Simulation summary

crystal & space group & system & theory & remark & result \\
\hline
interstitial Rh in 42% H a-SiC:H & - & net charge -1, Fermi energy at midgap, cell average over ground-state sites & PBEsol on r2SCAN geometries & not checked against measurements; the glass is a bond-switching model & formation energy in the Rh-rich limit (bulk Rh reference) 0.63 eV; solution energy relative to a free Rh atom -6.05 eV \\
orthorhombic titanium disilicide (TiSi2) & Fddd & substitutional Co on the Ti site (Co_Ti), chemical potentials bounded by the elemental phases or spontaneous vacancy formation, competing compounds not considered & DFT (r2SCAN) & not checked against measurements & E_sol(Co), Ti-rich, μ_Co = E_bulk(Co) 2.14 eV; E_sol(Co), Si-rich, μ_Co = E_bulk(Co) 0.56 eV \\
cubic tungsten (W) & Pm-3n & O at a vacancy trap site, the lowest of the inequivalent W sites, O next to 4 W, including the vacancy's formation, O taken from O2 gas & RPBE on rescaled r2SCAN geometries & not checked against measurements & dissolution energy neglecting zero-point vibrations 1.95 eV; E_sol incl. r2SCAN ZPE 1.97 eV \\
extra bismuth atom in fluorosilicate glass (SiOF) with F content of 7% & - & net charge +2, Fermi energy at midgap, cell average over ground-state sites & HSE06 on r2SCAN geometries & not checked against measurements; the glass is a bond-switching model & solution energy relative to a free Bi atom 1.68 eV \\
cubic rhodium aluminide (RhAl) & Pm-3m & interstitial C atom (C_i), energetically preferred site, surrounded by 2 Al and 4 Rh, C chemical potential from diamond & RPBE on rescaled r2SCAN geometries & not checked against measurements & dissolution energy neglecting zero-point vibrations 4.02 eV \\
hydrogenated amorphous silicon carbide (SiC:H) with 42% H (modelled as Si40C44H60) & - & one He atom, at one cell's lowest site, centred 2.12 Å from the nearest atom of the undisturbed glass, closest contact He to H 2.13 Å & rev-vdW-DF2 on r2SCAN+rVV10 geometries & not checked against measurements; the glass is a bond-switching model & solution energy (relative to the free gas, negative if bound) 0.03 eV \\
single interstitial Mo atom in a-Si4O5N2 & - & net charge +1, Fermi energy at midgap, cell average over ground-state sites & DD-PBE0 on r2SCAN geometries & not checked against measurements; a learned potential made the glass & solution energy relative to a free Mo atom -1.83 eV \\
amorphous Nb2O5 & - & one Ne atom, at one cell's lowest site, centred 2.75 Å from the nearest atom of the undisturbed glass, closest contact Ne to O 2.81 Å & r2SCAN+rVV10 & not checked against measurements; a learned potential made the glass & solution energy (relative to the free gas, negative if bound) -0.15 eV; ZPE correction to E_sol 0.02 eV \\
TiB2 & P6/mmm & interstitial Ru & DFT (r2SCAN) & not checked against measurements; may not be converged with the cell's size & Ru defect formation energy (reference: elemental bulk Ru) 10.84 eV \\
hydrogenated amorphous silicon carbon nitride (SiCN:H) with 21 at.% H (model composition Si46N32C26H28) & - & one CO molecule, energetically preferred site in one glass model, centered 2.3 Å from the nearest atom of the unperturbed network, closest approach O–H at 2.40 Å & PBE0-D3(BJ) on r2SCAN+rVV10 geometries & not checked against measurements; the glass is a bond-switching model; bonds of the glass change; for the intact gas, which may also react with the glass; counted from a lower form of the glass & solution energy (relative to the free gas, negative if bound) -0.36 eV \\
amorphous SiO2 structure of typical density obtained via bond-switching moves & - & one N2 molecule, energetically preferred site in one glass model, centered 2.82 Å from the nearest atom of the unperturbed network, closest approach N–O at 2.89 Å & rev-vdW-DF2 on r2SCAN+rVV10 geometries & not checked against measurements; the glass is a bond-switching model & solution energy (relative to the free gas, negative if bound) -0.17 eV \\
single Y atom inserted into an organosilicate glass network (SiCOH) with a 2:3 ratio of methyl groups to Si atoms & - & net charge +2, Fermi energy at midgap, cell average over ground-state sites & DD-PBE0 on r2SCAN geometries & not checked against measurements; the glass is a bond-switching model & solution energy relative to a free Y atom -4.15 eV \\
amorphous SiOCN (hydrogen content 11 at.%, cell composition Si40O40N18C10H14) & - & one NH3 molecule, energetically preferred site in one glass model, centered 2.4 Å from the nearest atom of the unperturbed network, closest approach H–O at 2.04 Å & rev-vdW-DF2 on r2SCAN+rVV10 geometries & not checked against measurements; the glass is a bond-switching model & solution energy (relative to the free gas, negative if bound) -0.77 eV \\
OsAl & Pm-3m & H trapped at a vacancy of Os, H next to 1 Os and 4 Al, including the vacancy's formation, H taken from H2 gas, removed Os referred to the pure element & r2SCAN+rVV10 on rescaled r2SCAN geometries & not checked against measurements & dissolution energy neglecting zero-point vibrations 1.36 eV; E_sol incl. r2SCAN ZPE 1.42 eV \\
OSG (SiCOH) with one methyl group per three Si atoms (modeled as Si30C10O55H30) & - & one CH4 molecule, min.-energy site, 1 cell, d(center–nearest atom) = 3.07 Å in pristine glass, min. contact d(H···H) = 2.87 Å & rev-vdW-DF2 on r2SCAN+rVV10 geometries & not checked against measurements; the glass is a bond-switching model & solution energy (relative to the free gas, negative if bound) -0.35 eV \\
single interstitial Ag atom in a-TaC & - & inserted into the largest voids, then relaxed, average over sites & DFT (r2SCAN) & not checked against measurements; a learned potential made the glass; the glass settled further at some sites & formation energy in the Ag-rich limit (bulk Ag reference) 1.04 eV \\
cubic scandium trialuminide (Al3Sc) & Pm-3m & substitutional Na on the Al site (Na_Al) & optB86b-vdW on r2SCAN geometries & not checked against measurements & E_sol(Na), μ_Na = E_bulk(Na), μ_Al = E_bulk(Al) 1.64 eV \\
hexagonal tantalum disilicide (TaSi2) & P6222 & substitutional Au on the Ta site (Au_Ta) & optB86b-vdW on r2SCAN geometries & not checked against measurements & E_sol(Au), μ_Au = E_bulk(Au), μ_Ta = E_bulk(Ta) 3.59 eV \\
TiC & Fm-3m & Mn on C's site & DFT (r2SCAN) & not checked against measurements & Mn impurity formation energy, referenced to bulk Mn and diamond 5.48 eV \\
cubic copper (Cu) & Fm-3m & interstitial Cl atom (Cl_i), preferred site, Cl with 6 Cu nearest neighbors, HCl as Cl source and H2 as by-product & RPBE on rescaled r2SCAN geometries & not checked against measurements; the small cell strains the interstitial, raising its energy & dissolution energy neglecting zero-point vibrations 4.86 eV; E_sol incl. r2SCAN ZPE 4.86 eV \\
NiSi & Pnma & W on Ni's site, rich limits set by the pure elements or spontaneous vacancies, ignoring other compounds & DFT (r2SCAN) & not checked against measurements & E_sol(W), Ni-rich, μ_W = E_bulk(W) 2.05 eV; E_sol(W), Si-rich, μ_W = E_bulk(W) 1.10 eV \\
single interstitial Ag atom in a-Ta4N & - & inserted into the largest voids, then relaxed, average over sites & RPBE on r2SCAN geometries & not checked against measurements; a learned potential made the glass & formation energy in the Ag-rich limit (bulk Ag reference) 1.07 eV \\
tetragonal copper dialuminide (CuAl2) & I4/mcm & bound H–vacancy pair, with the vacancy on the Al site,, H coordinated by 2 Al, vacancy formation energy included, H referenced to gas-phase H2 and removed Al to elemental Al & RPBE on rescaled r2SCAN geometries & not checked against measurements & dissolution energy neglecting zero-point vibrations 1.57 eV; E_sol incl. r2SCAN ZPE 1.63 eV \\
cubic ruthenium aluminide (RuAl) & Pm-3m & interstitial F atom (F_i), lowest-energy site, F coordinated by 2 Al and 2 Ru, F from HF with H2 as by-product & DFT (r2SCAN) & not checked against measurements & dissolution energy neglecting zero-point vibrations 3.70 eV; ZPE-corrected solution energy 3.65 eV \\